ωB97X-D3(BJ) gives the gas-phase TS for protolytic formation of GeH2(OCH3)2 from GeH3OCH3 and CH3OH with release of H2 (singlet pathway) a H-H distance (forming bond) of 1.12 Å and a H-H Mayer bond order (forming bond) of 0.42.